Computed values

Crystal & Symmetry & Case & Theory & Remark & Result \\
\hline
YBiO$_4$ & #13 & Zr replacing Y (Zr$_{\mathrm{Y}}$), Δμ from equilibrium with the host's decomposition products & r2SCAN with HSE06 band edges & further charges may be stable & midgap formation energy -0.32 eV \\
MgCrO$_4$ & #12 & (001) facet, terminated by 2 O, with Mg beneath, from the bulk band edges & HSE06 & - & electron affinity χ 4.67 eV \\
AgMg$_2$AlSe$_4$ & #121 & Ag on the Mg site (Ag$_{\mathrm{Mg}}$), at the defect's most favorable μ limit & r2SCAN+rVV10 with HSE06 band edges & - & midgap formation energy 0.27 eV \\
NbCo$_2$B & #14 & (011) facet, B-terminated, with Co beneath & r2SCAN & - & shift of the outer B atoms toward the vacuum, relative to the slab midplane -0.20 Å \\